{"compound": "MgPtGa", "space_group": "P6_3/mmc, No. 194", "method": "RPA@r²SCAN", "total energy with respect to the I4mm structure [meV/atom]": -64.49}
{"compound": "AuSnBi", "space_group": "F-43m, No. 216", "method": "PET-OMat-S (machine-learned potential)", "remark": "doubtful: it includes the strain energy of another functional's geometry", "total energy with respect to the I4mm structure [meV/atom]": -80.74}
{"compound": "HfTiAg", "space_group": "P4/mmm, No. 123", "method": "WC", "remark": "doubtful: it includes the strain energy of another functional's geometry", "total energy with respect to the I4mm structure [meV/atom]": 3.65}
{"compound": "GdCoGe3", "space_group": "Pmn21", "method": "LDA+U", "remark": "doubtful: it includes the strain energy of another functional's geometry", "total energy with respect to the I4mm structure [meV/atom]": 36.92}